bare Mo(110) surface, band of the antisymmetric N-C stretch of CH3 bonded to N (mixed with the rock of CH3 bonded to N; one mode per cell) at the reacting site before the step NMe2* + H* → HNMe2 (earlier: HNMe2 dissociates at a bond to H), 1.1 nm² surface cell / r²SCAN+rVV10 (remark: such values missed their lab check in r2SCAN+rVV10) / harmonic normal-mode frequency 1106 cm^-1
(101) surface of α-cristobalite SiO2 with 4.9 Q³ silanols/nm², loss peak (mostly the antisymmetric deformation of CH3 bonded to Si) in the infrared difference spectrum (after less before, reacting groups only, field normal to the surface, 20 cm-1 line width) of the step O-SiMe3* + HfCl4 → O-HfCl3* + SiMe3Cl (earlier: SiMe3(NMe2) binds at O-H and loses NMe2 as HNMe2), 1.6 nm² surface cell / r²SCAN+rVV10 (remark: such values missed their lab check in r2SCAN+rVV10; the product may have lower forms) / harmonic normal-mode frequency 1464 cm^-1